diamond cubic Si [Fd-3m], Nb on Si's site, net spin 0 μB at charge +1 and 1 μB at charge 0
functional: DFT (r2SCAN)
mass-weighted displacement ΔQ between charge states +1 and 0: 9.54 amu^½ Å
largest atom displacement on changing charge state, +1/0: 0.86 angstrom

4H-SiC, F(C), k configuration on the C sublattice, M(q = +1) = 0 μ_B, M(q = 0) = 1 μ_B
functional: hybrid DFT (HSE06)
mass-weighted displacement ΔQ between charge states +1 and 0: 1.90 amu^½ Å
largest atom displacement on changing charge state, +1/0: 0.28 angstrom

low quartz (SiO2), V(Si), M_tot = 1 μ_B at q = -1, M_tot = 0 μ_B at q = -2, metastable state at q = -2
functional: HISS
remark: one charge is never the lowest (negative U)
mass-weighted displacement ΔQ between charge states -1 and -2: 5.13 amu^½ Å
largest atom displacement on changing charge state, -1/-2: 0.68 angstrom

wurtzite GaN [P6_3mc], Li(Ga)–V(N) pair, N↑ − N↓ equivalent to 0 μB at q = +1 and 1 μB at q = 0
functional: hybrid DFT (HSE06)
remark: one charge is never the lowest (negative U)
mass-weighted displacement ΔQ between charge states +1 and 0: 4.08 amu^½ Å
largest atom displacement on changing charge state, +1/0: 0.27 angstrom

β-Si3N4, As(N), 3-fold Si-coordinated N site, mean distance 1.73 Å, total magnetic moment 0 μB for q = +2 and 1 μB for q = +1
functional: DD-r2SCAN
remark: one charge is never the lowest (negative U)
mass-weighted displacement ΔQ between charge states +2 and +1: 4.38 amu^½ Å
largest atom displacement on changing charge state, +2/+1: 0.46 angstrom

H_i near the a-Al2O3/a-InGa3Zn2O8 interface, site in a-Al2O3 at 0.6 Å from interface no. 1, coordinated by 1 O in the +1 state and by 2 O in the -1 state
functional: hybrid DFT (HSE06)
remark: one site in one model; one charge is only metastable; the H stays a proton, with its electrons on the stack's own atoms; this method missed its lab check; includes rebonding
mass-weighted displacement ΔQ between charge states +1 and -1: 18.3 amu^½ Å

m-HfO2, Sc(Hf)–H(i) pair, N↑ − N↓ equivalent to 1 μB at q = +1 and 0 μB at q = 0
functional: DD-r2SCAN
mass-weighted displacement ΔQ between charge states +1 and 0: 3.48 amu^½ Å
largest atom displacement on changing charge state, +1/0: 0.17 angstrom

cubic diamond (C), Ru(C), N↑ − N↓ equivalent to 0 μB at q = 0 and 1 μB at q = -1
functional: DD-r2SCAN
mass-weighted displacement ΔQ between charge states 0 and -1: 1.56 amu^½ Å
largest atom displacement on changing charge state, 0/-1: 0.15 angstrom

ordered Hf0.5Zr0.5O2 [Pc], Co(Hf), M_tot = 4 μ_B at q = +1, M_tot = 5 μ_B at q = 0, metastable state at q = +1
functional: DD-r2SCAN
remark: the same atoms are lower as another defect; may be a broken-symmetry spin state
mass-weighted displacement ΔQ between charge states +1 and 0: 3.25 amu^½ Å
largest atom displacement on changing charge state, +1/0: 0.16 angstrom

O_i near the a-SiO2/a-InGaZnO4 interface, 6.2 Å from interface 2 on the amorphous InGaZnO4 side, bonds to 1 In, 1 O, 1 Zn in charge state +2 and to 2 Ga, 1 In, 1 Zn in charge state -2
functional: hybrid DFT (HSE06)
remark: one site in one model; a metastable level; the glass itself may hold the carrier; the defect moves or rebonds away from this site; this method missed its lab check; includes rebonding
mass-weighted displacement ΔQ between charge states 0 and -1: 24.3 amu^½ Å

zinc-blende SiGe [F-43m], C on Si's site next to a vacancy of Si, an ordered alloy, net spin 1 μB at charge -1 and 0 μB at charge -2
functional: HISS
remark: the spin is unsure; the same atoms are lower as another defect
mass-weighted displacement ΔQ between charge states -1 and -2: 3.92 amu^½ Å
largest atom displacement on changing charge state, -1/-2: 0.31 angstrom

InGaZnO4 [P2/m], Ga on Zn's site next to a vacancy of O, with its cations ordered, on the O site with 2 Ga + 2 Zn neighbours at a mean 1.99 Å, net spin 1 μB at charge +2 and 0 μB at charge +1, in a metastable form at charge +2
functional: DFT (r2SCAN)
remark: one charge is never the lowest (negative U); the pair isn't bound at some charges
mass-weighted displacement ΔQ between charge states +2 and +1: 4.71 amu^½ Å
largest atom displacement on changing charge state, +2/+1: 0.28 angstrom